When ordered V3In0.5Ga0.5 (Pm-3, No. 200) is calculated with r2SCAN, the volume is 15.0 Å³ per atom.
When BaBiMgOsO6 (R3, No. 146) is calculated with HSE06, the theoretical least direct gap is 2.47 eV, the density is 8.27 g/cm³ and the energy above competing phases is 15 meV/atom.
When La7B (P2/m, No. 10) is calculated with r2SCAN (remark: the magnetic order is undecided), the largest atomic moment is 0.14 μB, the magnetisation is 0.00 T, the size of the spin polarisation at Fermi level is 0.00 % and the lead of parallel spins over the best other order is -3 meV per magnetic atom.
When Cu3O2(O2) (P-1) is calculated with r²SCAN+U, the volume is 10.1 Å³ per atom.
When silver selenide (C2/m, No. 12) is calculated with r2SCAN, the net moment is 0.00 μB per atom.
We ran r2SCAN on Co6PdPt (P-6m2, No. 187) and found that its density is 11.39 g/cm³, its energy above competing phases is 8 meV/atom, its cohesive energy is 4.82 eV/atom and its states at Fermi level is 0.44 per eV per atom.
We ran r²SCAN+rVV10 on Sb3S4 (P2_1/m, No. 11) and found that its density is 4.50 g/cm³, its energy above competing phases is 115 meV/atom, its cohesive energy is 3.14 eV/atom and its states at Fermi level is 0.13 per eV per atom.
When gamma-VH2 (Fm-3m) (no spin) is calculated with r2SCAN, the energy of formation is -0.24 eV per atom.